DFT results

We ran DFT-LDA on a sheet of PbSnO2 (+0.75% uniaxial strain along a shortest lattice vector) and found that its theoretical E_gap is 2.64 eV.